Simulation summary

According to r2SCAN meta-GGA, monoclinic CaV2O6 (calcium vanadium oxide) [C2/m, #12] has a d_min(V–first shell) of 1.632 angstrom and a longest V–neighbour distance in the first coordination sphere of 1.985 angstrom.